Simulation summary

1. CsBiF4 (space group C2): LDA (remark: doubtful) electron band mass 1.20 m0
2. CaIn2O4 (space group I4/mmm): SCAN electron band mass 0.23 m0
3. Al₆Se₅S (space group P3m1, #156): PBEsol+D3(BJ) electron band mass 0.50 m0
4. C₁₂H₁₀Cl₂HgN₂O₄ (space group P1̄, #2): LDA electron band mass 4.62 m0
5. Li₄HF₃ (space group Pm3̄m, #221), +1.5% uniaxial strain along [111], other dimensions held: WC electron band mass 1.20 m0
6. NbSr₃N₃ (space group Cmcm, #63): r²SCAN electron band mass 0.80 m0
7. CdNa₄As₂ (space group R3̄m, #166): optB88-vdW (remark: doubtful: the differences between the cells may be largely numerical noise or rounding) electron band mass 0.14 m0
8. Ta₂Pb₂BaO₈ (space group R3m, #160): GGA-PBEsol electron band mass 0.98 m0
9. C₁₀H₆Ga₂F₄N₄ (space group C2/m, #12), -1.5% uniaxial strain along [001]: r2SCAN+rVV10 (remark: doubtful) electron band mass 3.30 m0
10. alpha-cadmium diphosphide, at 1 GPa: GLLB-SC electron band mass 0.53 m0
11. Cd2Hg2SSe3 (space group P3m1): MVS electron band mass 0.12 m0
12. CO2-III (space group Cmce), at 6 GPa: mBJ electron band mass 1.40 m0
13. TlLa₂NaSe₄ (space group P2/m, #10): GGA-PBEsol (remark: doubtful) electron band mass 0.69 m0
14. karrooite (magnesium dititanate) (space group Cmcm, #63), +1.6% biaxial strain in the (010) plane: r²SCAN (remark: doubtful) electron band mass 1.77 m0
15. Re₂Nb₂S₇Te (space group Pm, #6): r2SCAN+D3(BJ) electron band mass 1.28 m0
16. Tl₂SCl₄Br₂ (space group I4/mmm, #139): SCAN electron band mass 0.57 m0
17. NbY₃O₇ (space group Pnma, #62): LDA (remark: doubtful) electron band mass 2.03 m0
18. C₂H₄As₄ (space group Cc, #9): TM electron band mass 0.74 m0
19. strontium orthosilicate (space group I4/mmm, #139): r²SCAN electron band mass 0.54 m0
20. SnCdBeO₄ (space group P4̄2c, #112): r²SCAN electron band mass 0.28 m0
21. matlockite-type bismuth oxybromide: r2SCAN+D3(BJ) electron band mass 0.37 m0
22. C16H10ZnN4S4 (space group C2), +2% biaxial strain in the (010) plane, other dimensions held: r2SCAN+D3(BJ) (remark: doubtful) electron band mass 2.63 m0
23. C₉H₅N (space group P1̄, #2): HLE16 (remark: doubtful) electron band mass 3.73 m0
24. SrPbHf2O6 (space group Pmma), Pmma order with 67% unlike pairs: TPSS (remark: doubtful) electron band mass 0.81 m0
25. ZnScInO₄ (space group R3m, #160), +2% biaxial strain in the (0001) plane, other dimensions held: r²SCAN electron band mass 0.27 m0
26. TiZrHf₂O₈ (space group P4̄2m, #111), +0.5% biaxial strain in the (001) plane: GGA-PBEsol (remark: doubtful) electron band mass 2.60 m0
27. SnAsS₃ (space group C2/m, #12): vdW-DF-cx electron band mass 0.22 m0
28. Na₄ZnMgSi₂Se₈ (space group Amm2, #38): GGA-PBEsol electron band mass 0.21 m0
29. C₂₀H₁₀I₈O₄ (space group P1̄, #2): LDA (remark: doubtful) electron band mass 2.53 m0
30. NiAs-type beryllium selenide, at 2 GPa: LDA electron band mass 0.43 m0
31. Au₄TeSeS₆ (space group P1, #1): GGA-PBEsol electron band mass 0.94 m0
32. Al₈PAs₄Sb₃ (space group R3m, #160): r²SCAN electron band mass 0.35 m0